Computed values

Task: estimate the r2SCAN meta-GGA result for monoclinic Eu₂AlSiO₆ (C2).
Answer: density 5.53 g/cm³, energy above competing phases 38 meV/atom, cohesive energy 6.22 eV/atom and states at Fermi level 0.80 per eV per atom

Q: What does rev-vdW-DF2 give for hexagonal NaAs₄O₆Br (P6mm)?
A: The density is 3.74 g/cm³ and the energy above competing phases is 115 meV/atom.